Simulation summary

| Compound | Space group | System | Method | Result |
|---|---|---|---|---|
| hexagonal Gd$_{5}$Ge$_{3}$O | P6$_{3}$/mcm | - | r2SCAN | Ge atomic magnetic moment μ(Ge) -0.17 Bohr magnetons; O atomic magnetic moment μ(O) -0.06 Bohr magnetons |
| monoclinic YBi$_{3}$S$_{6}$ | P2$_{1}$/m | - | r²SCAN shifted to the HSE06 gap with spin–orbit coupling | refractive index extrapolated to infinite wavelength 3.25; high-frequency relative permittivity 10.5; n at 589 nm 4.01; birefringence Δn at long wavelengths 0.029; Δn(589 nm) 0.086; direct-transition absorption onset at α = 1 × 10⁴ cm⁻¹ 1.51 eV |
| HfNbN | P4/nmm | - | r2SCAN | plasma frequency 4.56 eV; rms band velocity at the Fermi level 4.85 ×10⁵ m/s; λ × ρ$_{0}$ 12.4 ×10⁻¹⁶ Ω m²; min. plasma freq. 4.30 eV; maximum plasma energy ħω_p 4.68 eV; ρ × λ (best axis) 12.2 ×10⁻¹⁶ Ω m² |
| rhombohedral TlNdS$_{2}$ | R$\bar{3}$m | - | r²SCAN+rVV10 | n(Tl 6s) per atom summed over filled states 1.9; occupied Tl 6s band centre relative to the VBM -4.46 eV; n(Tl 6p) per atom summed over filled states 0.9; n(Nd 5d) per atom summed over filled states 1.8; n(S 3p) per atom summed over filled states 4.7; occupied S 3p band centre relative to the VBM -2.40 eV |
| monoclinic Ti$_{2}$Mn$_{4}$Ga$_{3}$ | C2/m | - | r2SCAN | plasma frequency 1.97 eV; rms band velocity at the Fermi level 3.08 ×10⁵ m/s; λ × ρ$_{0}$ 41.5 ×10⁻¹⁶ Ω m²; min. plasma freq. 0.95 eV; maximum plasma energy ħω_p 2.98 eV; ρ × λ (best axis) 18.8 ×10⁻¹⁶ Ω m² |
| tetragonal BaCu$_{2}$InSe$_{4}$ | I$\bar{4}$2m | - | r²SCAN+rVV10 | ΔH$_{f}$ -0.85 eV/atom |
| GdP7 | P21/c | - | r2SCAN | n(Gd 5d) per atom summed over filled states 1.9; occupied Gd 5d band centre relative to the VBM -2.81 eV; n(Gd 4f) per atom summed over filled states 7.1; occupied Gd 4f band centre relative to the VBM -5.24 eV; n(P 3p) per atom summed over filled states 3.4; occupied P 3p band centre relative to the VBM -4.04 eV |
| tetragonal LuRu$_{2}$Si$_{2}$ | I4/mmm | Ru-99 Moessbauer spectrometry | r2SCAN | δ(Ru) relative to metallic Ru -0.29 mm/s; Ru Mössbauer quadrupole coupling constant e²qQ 0.49 mm/s; principal EFG component V$_{zz}$ at the Ru site 6.29 ×10²¹ V/m²; η of the EFG at Ru 0.00 |
| rhombohedral CaMo$_{6}$Te$_{8}$ | R$\bar{3}$ | - | r²SCAN+rVV10 | color coordinate L* 71; CIE a* 3; CIELAB b* -2; C* (CIELAB color) 4 |
| orthorhombic Ga$_{4}$SnTe$_{7}$ | Pmn2$_{1}$ | - | r²SCAN+rVV10 shifted to the HSE06 gap | refractive index extrapolated to infinite wavelength 3.05; high-frequency relative permittivity 9.32; n at 589 nm 3.87; birefringence Δn at long wavelengths 0.057; Δn(589 nm) 0.314; direct-transition absorption onset at α = 1 × 10⁴ cm⁻¹ 1.80 eV |
| CaScF5 | Immm | - | r2SCAN | 44 component of the elastic stiffness tensor in Voigt notation 6.6 GPa; 55 component of the elastic stiffness tensor in Voigt notation 12.9 GPa; 66 component of the elastic stiffness tensor in Voigt notation 32.7 GPa |
| triclinic PdVF$_{6}$ | P$\bar{1}$ | - | r²SCAN+U | 11 component of the elastic stiffness tensor in Voigt notation 51.7 GPa; 12 component of the elastic stiffness tensor in Voigt notation 2.2 GPa; 13 component of the elastic stiffness tensor in Voigt notation 26.1 GPa; 22 component of the elastic stiffness tensor in Voigt notation 54.4 GPa; 23 component of the elastic stiffness tensor in Voigt notation 28.3 GPa; 33 component of the elastic stiffness tensor in Voigt notation 73.3 GPa |
| monoclinic Y$_{6}$C$_{3}$S$_{2}$ | C2/m | - | r2SCAN | 46 component of the elastic stiffness tensor in Voigt notation 10.4 GPa |
| cubic SrCaAgBi | F$\bar{4}$3m | - | r²SCAN+rVV10 | bulk modulus K 39 GPa |
| Y2PtCuGa4 | Amm2 | - | r2SCAN | rigidity modulus 64.0 GPa; Young's modulus (Y) 160 GPa; Poisson's ratio (μ) 0.25; density 8.29 g/cm^3; bulk modulus (K) 106 GPa; universal anisotropy index A^U 0.39 |
| cubic dipotassium hexafluoromanganate | - | - | HSE06 | theoretical energy gap 5.77 eV |